wurtzite AlN (space group P63mc), Ca on Al's site next to Ti on Al's site, charge +1, spin 1/2, about C1 symmetry, nucleus: N with 4 Al at 1.85 to 1.90 Å, 2.79 Å from the atom with the most spin | r2SCAN on HSE06 geometries (remark: in a test radical the isotropic part was over 25% off the all-electron value) | isotropic ¹⁴N hyperfine coupling a: 4.21 MHz | axial ¹⁴N hyperfine coupling b (A∥ = a + 2b): 3.29 MHz
h-BN, Hᵢ–C_B center, at the measured lattice, charge +1, spin 1/2, about C3v symmetry, nucleus: N with 3 B at 1.47 Å, 1.79 Å from the atom with the most spin | r2SCAN on HSE06 geometries (remark: this charge is never the stable one; in a test radical the isotropic part was over 25% off the all-electron value) | isotropic ¹⁴N hyperfine coupling a: 15.9 MHz | axial ¹⁴N hyperfine coupling b (A∥ = a + 2b): 6.27 MHz